r²SCAN gives an O atom (bonded to 1 In and 2 Ga; 3.01 Å from the defect) at an O vacancy (charge +2; the missing O was bonded to 1 In and 2 Zn; nearest metals In at 2.3 Å, Zn at 2.5 Å, Zn at 2.8 Å, Ga at 3.2 Å and Ga at 3.4 Å) in a-InGaZnO4 at a low density of 4.75 g/cm³ (remark: not checked against measurements; a learned potential made the glass; without the cell's charged background, about 0.2 eV higher per unit of positive charge; with the core hole its sign may differ) an initial-state ΔBE(O 1s) vs. the O mean in the defect-free film of 0.02 eV and a ΔEB(O 1s, initial state) with respect to the same site in the defect-free cell of 0.19 eV.
r²SCAN predicts that an O atom (neighbours Zn at 1.90 Å (which has 4 O), Zn at 1.91 Å (3 O), Zn at 1.93 Å (4 O); 2.94 Å from the defect) at an O vacancy holding two H (charge 0; as two H on metals; the missing O was bonded to 1 Ga and 3 Zn; nearest metals Zn at 1.6 Å, Ga at 1.9 Å, Zn at 1.9 Å, Zn at 3.0 Å and Zn at 3.2 Å) in amorphous Ga-Zn-O with Ga:Zn = 1:2 (remark: not checked against measurements; a learned potential made the glass; with the core hole its sign may differ) has an initial-state ΔBE(O 1s) vs. the O mean in the defect-free film of -0.91 eV and a ΔEB(O 1s, initial state) with respect to the same site in the defect-free cell of -0.56 eV.
r²SCAN predicts that an O atom (bonded to 3 In; to 4 In without the defect; 1.43 Å from the defect) at interstitial H (charge +1; as a hydroxyl; nearest metals In at 2.5 Å, In at 2.6 Å, In at 2.8 Å, In at 2.9 Å and In at 2.9 Å) in amorphous 10:1:1 indium-gallium-zinc oxide (remark: not checked against measurements; a learned potential made the glass; the structure isn't a minimum in HSE06; includes a lasting rearrangement of the glass; without the cell's charged background, about 0.2 eV higher per unit of positive charge; with the core hole its sign may differ) has an initial-state ΔBE(O 1s) vs. the O mean in the defect-free film of -0.22 eV and a ΔEB(O 1s, initial state) with respect to the same site in the defect-free cell of -0.15 eV.
r²SCAN gives an O atom (bonded to 3 In and 1 Zn; 3.77 Å from the defect) at interstitial H (charge -1; as H on metal; nearest metals Zn at 1.7 Å, Zn at 1.8 Å, Zn at 2.7 Å, Zn at 3.1 Å and Zn at 3.2 Å) in amorphous 5:1:6 indium-gallium-zinc oxide (remark: not checked against measurements; a learned potential made the glass; usually not the lowest form at this charge; without the cell's charged background, about 0.2 eV higher per unit of positive charge; with the core hole its sign may differ) an initial-state ΔBE(O 1s) vs. the O mean in the defect-free film of 0.31 eV and a ΔEB(O 1s, initial state) with respect to the same site in the defect-free cell of -0.06 eV.
r²SCAN gives an O atom (bonded to 1 In and 3 Zn; 3.15 Å from the defect) at an O vacancy holding one H (charge +1; as H on metal; the missing O was bonded to 1 In, 1 Ga and 2 Zn; nearest metals Zn at 2.0 Å, Zn at 2.0 Å, In at 2.2 Å, Ga at 2.5 Å and Zn at 3.4 Å) in amorphous 1:1:2 indium-gallium-zinc oxide (remark: not checked against measurements; a learned potential made the glass; without the cell's charged background, about 0.2 eV higher per unit of positive charge; with the core hole its sign may differ) an initial-state ΔBE(O 1s) vs. the O mean in the defect-free film of -0.23 eV and a ΔEB(O 1s, initial state) with respect to the same site in the defect-free cell of 0.05 eV.
r²SCAN gives an O atom (bonded to 3 In; to 4 In without the defect; 2.21 Å from the defect) at an O vacancy (charge +2; the missing O was bonded to 2 In and 1 Ga; nearest metals In at 2.3 Å, Ga at 2.4 Å, In at 2.4 Å, In at 2.7 Å and Ga at 3.5 Å) in amorphous 2:1:1 indium-gallium-zinc oxide (remark: not checked against measurements; a learned potential made the glass; includes a lasting rearrangement of the glass; without the cell's charged background, about 0.2 eV higher per unit of positive charge; with the core hole its sign may differ) an initial-state ΔBE(O 1s) vs. the O mean in the defect-free film of -0.03 eV and a ΔEB(O 1s, initial state) with respect to the same site in the defect-free cell of -0.32 eV.
r²SCAN gives an O atom (bonded to 4 In; 2.89 Å from the defect) at an O vacancy holding one H (charge +1; as H on metal; the missing O was bonded to 1 In and 3 Zn; nearest metals Zn at 1.7 Å, In at 2.2 Å, Zn at 2.4 Å, Zn at 2.5 Å and In at 3.3 Å) in amorphous In-Zn-O with In:Zn = 1:1 (remark: not checked against measurements; a learned potential made the glass; without the cell's charged background, about 0.2 eV higher per unit of positive charge; with the core hole its sign may differ) an initial-state ΔBE(O 1s) vs. the O mean in the defect-free film of -0.17 eV and a ΔEB(O 1s, initial state) with respect to the same site in the defect-free cell of -0.01 eV.
r²SCAN predicts that an O atom (bonded to 2 In, 1 Ga and 1 Zn; 2.24 Å from the defect) at an O vacancy (charge +2; the missing O was bonded to 2 In and 2 Zn; nearest metals Zn at 2.2 Å, In at 2.4 Å, In at 2.5 Å, Zn at 2.7 Å and Ga at 3.4 Å) in amorphous 3:1:1 indium-gallium-zinc oxide (remark: not checked against measurements; a learned potential made the glass; without the cell's charged background, about 0.2 eV higher per unit of positive charge; with the core hole its sign may differ) has an initial-state ΔBE(O 1s) vs. the O mean in the defect-free film of 0.23 eV and a ΔEB(O 1s, initial state) with respect to the same site in the defect-free cell of -0.23 eV.
r²SCAN predicts that an O atom (bonded to 1 In and 3 Zn; 3.91 Å from the defect) at an O vacancy (charge +2; the missing O was bonded to 1 In and 3 Zn; nearest metals Zn at 2.0 Å, Zn at 2.3 Å, In at 2.6 Å, Zn at 2.7 Å and Zn at 3.3 Å) in amorphous In-Zn-O with In:Zn = 1:3 (remark: not checked against measurements; a learned potential made the glass; without the cell's charged background, about 0.2 eV higher per unit of positive charge; with the core hole its sign may differ) has an initial-state ΔBE(O 1s) vs. the O mean in the defect-free film of 0.43 eV and a ΔEB(O 1s, initial state) with respect to the same site in the defect-free cell of 0.40 eV.
r²SCAN predicts that an O atom (bonded to 4 In; 3.64 Å from the defect) at an O vacancy (charge +2; the missing O was bonded to 3 In and 1 Ga; nearest metals In at 2.1 Å, Ga at 2.1 Å, In at 2.4 Å, In at 2.7 Å and Ga at 3.1 Å) in amorphous In-Ga-O with In:Ga = 2:1 (remark: not checked against measurements; a learned potential made the glass; without the cell's charged background, about 0.2 eV higher per unit of positive charge; with the core hole its sign may differ) has an initial-state ΔBE(O 1s) vs. the O mean in the defect-free film of 0.43 eV and a ΔEB(O 1s, initial state) with respect to the same site in the defect-free cell of 0.39 eV.
r²SCAN predicts that an O atom (bonded to 1 In and 2 Ga; 2.69 Å from the defect) at an O vacancy holding one H (charge -1; as H on metal; the missing O was bonded to 3 In and 1 Ga; nearest metals Ga at 1.7 Å, In at 1.8 Å, In at 2.5 Å, Ga at 3.6 Å and Ga at 3.7 Å) in amorphous In-Ga-O with In:Ga = 1:1 (remark: not checked against measurements; a learned potential made the glass; metals trap two of the electrons, and in HSE06 such forms are almost never as stable as charge +1; without the cell's charged background, about 0.2 eV higher per unit of positive charge; with the core hole its sign may differ) has an initial-state ΔBE(O 1s) vs. the O mean in the defect-free film of 0.26 eV and a ΔEB(O 1s, initial state) with respect to the same site in the defect-free cell of 0.26 eV.